* fluorinated bixbyite In2O3(111), with 3.4 F per nm², ligand transfer F* + Si(CH3)3(NMe2) → NMe2* + SiF(CH3)3, which hands NMe2 to a top In atom (originally bonded to 3 O and 3 F), 1.78 nm² cell: HSE06-D3(BJ)//r²SCAN+rVV10 (remark: not checked against measurements; the product has a lower form) net reaction energy including product desorption, relative to the separated reactants 0.05 eV
* CH₂CCH₂* → CH₂CCH* + H* on the N-terminated ε-TaN(10-11) surface: rev-vdW-DF2 (remark: not checked against measurements) reaction energy at infinite separation of the adsorbed species -0.77 eV